First-principles data

## C-type Tm2O3
r2SCAN results
elastic stiffness constant C11: 250 GPa
elastic stiffness constant C12: 124 GPa
elastic stiffness constant C44: 84.2 GPa

## Ca4Cu5Ge3 (space group Cm)
r2SCAN results
NN Cu–Ge separation: 2.47 angstrom
minimum Cu–Cu interatomic distance: 2.52 angstrom
NN Ca–Cu separation: 2.90 angstrom
NN Ca–Ge separation: 3.01 angstrom

## Tm2NpN4 (space group Pbam)
r2SCAN results
NN Np–N separation: 2.03 angstrom
NN Tm–N separation: 2.27 angstrom

## Cu2RhO2(SeO4) (space group C2/c)
r2SCAN+U results
maximum ρλ over the transport axes: 115 ×10⁻¹⁶ Ω m²
charge-current spin polarization P_j: -100 %

## La12Co5Pd (space group C2/m)
r2SCAN+rVV10 results
average volume per atom: 30.4 A^3/atom

## YFe2Si2 (space group I4/mmm)
r2SCAN results
free-carrier plasma energy without interband screening: 3.94 eV
minimum principal-axis bare plasma energy ħω_p,min: 3.49 eV
position of the lowest plasmon resonance: 16.87 eV
solar absorptance α_s (opaque): 48 %
T_lum (film thickness 10 nm): 32 %
spectral width of the hyperbolic regime: 0.00 eV

## NiIr2 (space group P-3m1)
r2SCAN results
maximum ρλ over the transport axes: 8.54 ×10⁻¹⁶ Ω m²

## SmCoO3 (space group Pnma)
r2SCAN+U results
5d orbital population per Sm atom (occupied states): 1.2
occupied Sm 5d band centre relative to the VBM: -2.99 eV
3d orbital population per Co atom (occupied states): 7.1
occupied Co 3d band centre relative to the VBM: -2.24 eV
2p orbital population per O atom (occupied states): 4.9
occupied O 2p band centre relative to the VBM: -2.56 eV

## La8PTe4S3 (space group R-3m)
r2SCAN+rVV10 results
λ_dip (reflectance): 590 nm
reflectivity at the bottom of the spectral dip: 12 %

## RbMo(SO4)2 (space group P-3)
r2SCAN+U results
site-projected magnetic moment of Mo: 1.80 Bohr magnetons

## ordered FeTe0.75Se0.25 (space group P1)
r2SCAN+rVV10 results
formation energy from the elements: -0.17 eV/atom

## Cs3TiTe3 (space group C2/m)
r2SCAN+rVV10 results
5p orbital population per Te atom (occupied states): 5.0
occupied Te 5p band centre relative to the VBM: -2.30 eV